## rutile TiO2 codoped with 1 Ba_Ti and 2 F_O per 8 f.u., lowest arrangement found, stress-free, space group Imm2, the ideal rutile cell's axes a ≤ b
PBEsol on r2SCAN+rVV10 geometries results
remark: not checked against measurements; the rutile cell is partly reconstructed
average BEC of Ti along a: 5.31 e
avg. Ti Born effective charge (BEC, bb component): 5.31 e
⟨Z*_cc⟩ of Ti: 5.86 e
average BEC of Ba along a: 2.83 e
avg. Ba Born effective charge (BEC, bb component): 2.83 e
⟨Z*_cc⟩ of Ba: 2.83 e

## anatase-type TiO2 containing 2 oxygen vacancies and 4 Ti-site Al for every 16 formula units, lowest arrangement found, stress-free, space group P-1, the ideal anatase cell's axes a ≤ b
PBEsol on r2SCAN+rVV10 geometries results
remark: not checked against measurements; a lower form of the anatase cell exists
average BEC of Ti along a: 5.39 e
avg. Ti Born effective charge (BEC, bb component): 5.27 e
⟨Z*_cc⟩ of Ti: 5.08 e
average BEC of Al along a: 3.72 e
avg. Al Born effective charge (BEC, bb component): 2.81 e
⟨Z*_cc⟩ of Al: 3.34 e

## Hf-substituted anatase TiO2 (1 Hf on Ti sites per 8 formula units), (001) film at -2% biaxial strain, space group P-4, the ideal anatase cell's axes a ≤ b
PBEsol on r2SCAN+rVV10 geometries results
remark: not checked against measurements
average BEC of Ti along a: 6.46 e
avg. Ti Born effective charge (BEC, bb component): 6.46 e
⟨Z*_cc⟩ of Ti: 5.39 e
average BEC of Hf along a: 5.76 e
avg. Hf Born effective charge (BEC, bb component): 5.76 e
⟨Z*_cc⟩ of Hf: 5.64 e

## anatase cell of 8 TiO2 units in which aluminum replaces 1 of the titanium atoms and chlorine replaces 1 of the oxygen atoms, lowest arrangement found, stress-free, space group P1, the ideal anatase cell's axes a ≤ b
PBEsol on r2SCAN+rVV10 geometries results
remark: not checked against measurements
average BEC of Ti along a: 6.25 e
avg. Ti Born effective charge (BEC, bb component): 5.53 e
⟨Z*_cc⟩ of Ti: 5.45 e
average BEC of Al along a: 3.59 e
avg. Al Born effective charge (BEC, bb component): 3.75 e
⟨Z*_cc⟩ of Al: 3.50 e

## perovskite-type SrTiO3 in which calcium replaces 4 of the strontium atoms in 8 formula units, one quasi-random cell, stress-free, space group Pmm2, pseudocubic axes a ≤ b ≤ c
PBEsol on r2SCAN+rVV10 geometries results
remark: not checked against measurements
average BEC of Ti along a: 6.83 e
avg. Ti Born effective charge (BEC, bb component): 6.78 e
⟨Z*_cc⟩ of Ti: 5.76 e
average BEC of O along a: -3.12 e
avg. O Born effective charge (BEC, bb component): -3.10 e
⟨Z*_cc⟩ of O: -2.78 e

## perovskite-type SrTiO3 in which barium replaces 4 of the strontium atoms in 8 formula units, one quasi-random cell, (001) film at +3% biaxial strain, space group Ama2, pseudocubic axes a ≤ b
PBEsol on r2SCAN+rVV10 geometries results
remark: not checked against measurements; for one orientation of the dopants
average BEC of Ti along a: 5.51 e
avg. Ti Born effective charge (BEC, bb component): 5.51 e
⟨Z*_cc⟩ of Ti: 6.88 e
average BEC of O along a: -2.74 e
avg. O Born effective charge (BEC, bb component): -2.74 e
⟨Z*_cc⟩ of O: -3.17 e

## perovskite SrTiO3/CaZrO3 (001) superlattice, 1 and 1 cation planes in turn, stress-free, space group Pc, pseudocubic axes a ≤ b
PBEsol on r2SCAN+rVV10 geometries results
remark: not checked against measurements
average BEC of Ti along a: 5.91 e
avg. Ti Born effective charge (BEC, bb component): 5.91 e
⟨Z*_cc⟩ of Ti: 5.90 e
average BEC of Zr along a: 5.92 e
avg. Zr Born effective charge (BEC, bb component): 5.92 e
⟨Z*_cc⟩ of Zr: 6.31 e

## rutile TiO2 codoped with 1 Pb_Ti and 2 F_O per 8 f.u., lowest arrangement found, stress-free, space group Imm2, the ideal rutile cell's axes a ≤ b
PBEsol on r2SCAN+rVV10 geometries results
remark: not checked against measurements
average BEC of Ti along a: 5.41 e
avg. Ti Born effective charge (BEC, bb component): 5.41 e
⟨Z*_cc⟩ of Ti: 6.08 e
average BEC of Pb along a: 3.28 e
avg. Pb Born effective charge (BEC, bb component): 3.28 e
⟨Z*_cc⟩ of Pb: 3.90 e

## anatase TiO2 co-doped with 1 N and 1 F on O sites per 16 formula units, lowest arrangement found, stress-free, space group Pmm2, the ideal anatase cell's axes a ≤ b
PBEsol on r2SCAN+rVV10 geometries results
remark: not checked against measurements
average BEC of Ti along a: 6.48 e
avg. Ti Born effective charge (BEC, bb component): 6.34 e
⟨Z*_cc⟩ of Ti: 5.67 e
average BEC of O along a: -3.40 e
avg. O Born effective charge (BEC, bb component): -3.08 e
⟨Z*_cc⟩ of O: -2.86 e

## perovskite-type SrTiO3 in which barium replaces 3 of the strontium atoms in 4 formula units, lowest arrangement found, (001) film clamped to the lattice of SrMoO3, space group Pm, pseudocubic axes a ≤ b
PBEsol on r2SCAN+rVV10 geometries results
remark: not checked against measurements; for one orientation of the dopants
average BEC of Ti along a: 6.62 e
avg. Ti Born effective charge (BEC, bb component): 6.62 e
⟨Z*_cc⟩ of Ti: 6.15 e
average BEC of O along a: -3.12 e
avg. O Born effective charge (BEC, bb component): -3.12 e
⟨Z*_cc⟩ of O: -2.97 e

## anatase cell of 8 TiO2 units in which lanthanum replaces 2 of the titanium atoms and fluorine replaces 2 of the oxygen atoms, lowest arrangement found, stress-free, space group P-1, the ideal anatase cell's axes a ≤ b
PBEsol on r2SCAN+rVV10 geometries results
remark: not checked against measurements; the anatase cell is partly reconstructed
average BEC of Ti along a: 5.66 e
avg. Ti Born effective charge (BEC, bb component): 6.03 e
⟨Z*_cc⟩ of Ti: 5.57 e
average BEC of La along a: 4.12 e
avg. La Born effective charge (BEC, bb component): 4.46 e
⟨Z*_cc⟩ of La: 4.55 e

## rutile TiO2 with 1 Sr for Ti and 2 F for O in 8 formula units, lowest arrangement found, stress-free, space group Imm2, the ideal rutile cell's axes a ≤ b
PBEsol on r2SCAN+rVV10 geometries results
remark: not checked against measurements
average BEC of Ti along a: 5.35 e
avg. Ti Born effective charge (BEC, bb component): 5.35 e
⟨Z*_cc⟩ of Ti: 6.00 e
average BEC of Sr along a: 2.62 e
avg. Sr Born effective charge (BEC, bb component): 2.62 e
⟨Z*_cc⟩ of Sr: 2.77 e

## rutile TiO2 with 1 Y for Ti and 1 Sb for Ti in 8 formula units, lowest arrangement found, stress-free, space group C2/m, the ideal rutile cell's axes a ≤ b
PBEsol on r2SCAN+rVV10 geometries results
remark: not checked against measurements
average BEC of Ti along a: 5.60 e
avg. Ti Born effective charge (BEC, bb component): 5.60 e
⟨Z*_cc⟩ of Ti: 6.46 e
average BEC of Sb along a: 5.42 e
avg. Sb Born effective charge (BEC, bb component): 5.42 e
⟨Z*_cc⟩ of Sb: 5.38 e

## rutile TiO2 with 1 Pb for Ti and 2 interstitial H in 8 formula units, lowest arrangement found, stress-free, space group Cm, the ideal rutile cell's axes a ≤ b
PBEsol on r2SCAN+rVV10 geometries results
remark: not checked against measurements
average BEC of Ti along a: 5.28 e
avg. Ti Born effective charge (BEC, bb component): 5.65 e
⟨Z*_cc⟩ of Ti: 6.20 e
average BEC of Pb along a: 3.09 e
avg. Pb Born effective charge (BEC, bb component): 3.52 e
⟨Z*_cc⟩ of Pb: 4.15 e

## perovskite SrTiO3 with 1 Ba for Sr in 4 formula units, (111) film clamped to the lattice of SrRuO3, space group Pm, pseudocubic axes a ≤ b ≤ c
PBEsol on r2SCAN+rVV10 geometries results
remark: not checked against measurements; for one orientation of the dopants
average BEC of Ti along a: 7.06 e
avg. Ti Born effective charge (BEC, bb component): 6.96 e
⟨Z*_cc⟩ of Ti: 6.96 e
average BEC of O along a: -3.23 e
avg. O Born effective charge (BEC, bb component): -3.19 e
⟨Z*_cc⟩ of O: -3.19 e

## rutile TiO2 with 1 Be for Ti and 2 Sb for Ti in 8 formula units, lowest arrangement found, stress-free, space group P1, the ideal rutile cell's axes a ≤ b
PBEsol on r2SCAN+rVV10 geometries results
remark: not checked against measurements; the rutile cell is partly reconstructed
average BEC of Ti along a: 5.17 e
avg. Ti Born effective charge (BEC, bb component): 5.35 e
⟨Z*_cc⟩ of Ti: 6.31 e
average BEC of O along a: -2.45 e
avg. O Born effective charge (BEC, bb component): -2.52 e
⟨Z*_cc⟩ of O: -2.74 e